Simulation summary

Formula & Symmetry & System & Functional & Result & observed \\
\hline
Ruddlesden-Popper Sr2TiO4 & I4/mmm & (110) surface & r2SCAN & surface energy 1.0 J/m2 & - \\
MgMnO3 & R-3 & - & r2SCAN & shear modulus 102 GPa; Young's modulus 258 GPa & - \\
tetragonal Cu2TlSe2 & I4/mmm, #139 & - & r2SCAN+rVV10 & density 7.86 g/cm³; energy above competing phases -51 meV/atom; cohesive energy 3.52 eV/atom; states at Fermi level 0.43 per eV per atom & - \\
tetragonal FeRb2F4 & I4/mmm, #139 & - & HSE06 & largest atomic moment 3.44 μB; magnetisation 0.00 T; lead of parallel spins over the best other order -26 meV per magnetic atom & - \\
monoclinic CuLaS2 & P2_1/c, #14 & - & r2SCAN & electronic permittivity by r2SCAN 8.21 & - \\
hexagonal CaAs & P-62m, #189 & start: HSE06 & GW (G0W0@HSE06) & calculated band gap 0.8 eV & - \\
rhombohedral RbTaF6 (rubidium hexafluorotantalate) & R-3, #148 & start: r²SCAN & GW (G0W0@r2SCAN) & calculated band gap 11.1 eV & - \\
RbGaSe2 & I-42d & start: r²SCAN & GW (G0W0@r2SCAN) & calculated band gap 3.2 eV & - \\
trigonal AlSeBr & P3m1, #156 & - & r2SCAN+D4 & net magnetic moment 0.0 μB/atom & - \\
monoclinic Fe2Na3O6 & C2/m, #12 & - & r2SCAN & volume 11 Å³/atom & - \\
tetragonal SnBa2Sb4 & P-4m2, #115 & - & PBE & calculated band gap 0.0 eV & - \\
tetragonal AuPdHf & P4/nmm, #129 & - & r2SCAN & shear modulus 65 GPa; Young's modulus 174 GPa & - \\
BeFe(BF4)F3 & P1 & - & PBEsol+U+V & d share of the valence-band top by PBEsol+U+V 83 %; mean U by linear response 6.87 eV; mean V to the ligands by linear response 1.56 eV & - \\
tetragonal ReRuAlO6 & P4_2nm, #102 & - & r2SCAN & volume 10 Å³/atom & - \\
orthorhombic Ni4Y4Si7 & Cmcm, #63 & - & r2SCAN & volume 17 Å³/atom & - \\
brownmillerite GaMnSr2O5 & - & - & r2SCAN+U+rVV10 & net magnetic moment 0.0 μB/atom & - \\
FeICl & I212121 & - & r2SCAN+U & largest altermagnetic splitting 0.25 eV; mean altermagnetic splitting 0.066 eV; lead of the best altermagnetic order over the best other 5.2 meV per magnetic atom & - \\
tetragonal BrF5 (bromine pentafluoride) & I4, #79 & - & r2SCAN & density 3.21 g/cm³; energy above competing phases 10 meV/atom; cohesive energy 1.94 eV/atom & BrF5 (solid): density 3.09 g/cm³ \\
Ti4H3 & P42/mmc & - & r2SCAN & density 4.16 g/cm³; cohesive energy 4.00 eV/atom; states at Fermi level 0.56 per eV per atom & - \\
trigonal ScMnLi3O3F2 & P3m1, #156 & - & r2SCAN+U, by a search for non-collinear orders & net moment with spins free to turn 0.00 μB per formula unit & - \\
Cs2MgCdH6 & P-3m1 & - & PBE0 & formation energy -0.1 eV/atom & - \\
cubic Be2PdMn & Fm-3m, #225 & - & r2SCAN & formation energy -0.4 eV/atom & - \\
tetragonal Co2CsAs2 & I4/mmm, #139 & compare: mixture & PBEsol against the same mixture & energy in PBEsol above the mixture of its competing phases -148 meV per atom & - \\
rhombohedral Ca3WO6 (tricalcium tungstate) & R3, #146 & gap: HSE06 & the Bethe-Salpeter equation (on r2SCAN's bands, from HSE06's gap) & photon energy of the first bright exciton (counted from HSE06's gap) 4.01 eV & - \\